Computed values

Compound & Case & Functional & Remark & Adsorbate binding energy E$_{b}$ (more negative = stronger binding) [eV] \\
\hline
PH$_{3}$ on hydroxylated α-cristobalite SiO$_{2}$(101) with 4.9 Q3 silanols per nm² & molecular adsorption, coverage 0.61 nm⁻² & CCSD(T)-corrected RPA+rSE//r2SCAN+rVV10 & not checked against measurements & -0.30 \\